Computed values

PBEsol ΔSCF on r2SCAN+rVV10 geometries gives a surface Ru atom (bonded to 9 Ru, and to C and Ru of the adsorbate; 0.1 Å above the adsorbate-free surface's top heavy atom; one of 2 alike) beside intact adsorbed RuCp2 on bare Ru(0001) slab (coverage 0.99 per nm²) (remark: its lab check passed, but had no case like this; partly dissociated, with a bond stretched by over 18%; at best metastable, as a reacted form is lower) a Ru 3d5/2 core-level binding energy relative to E_F (calibrated against one experimental peak) of 279.80 eV and a XPS chemical shift of Ru 3d5/2 from the substrate component of -0.19 eV.
RPBE ΔSCF on r2SCAN+rVV10 geometries predicts that a surface Ru atom (bonded to 6 Al and 4 Ru, and to N of the adsorbate; 0.2 Å above the adsorbate-free surface's top heavy atom) beside reacted SiH(NMe2)3 (split into C6H18N3Si (on Ru) and H (on Ru)) on clean RuAl(110) surface (coverage 1.00 per nm²) (remark: its lab check passed, but had no case like this; its calibration, in a metal, may not carry over; other products may be lower) has a Ru 3d5/2 core-level binding energy relative to E_F (calibrated against one experimental peak) of 278.92 eV.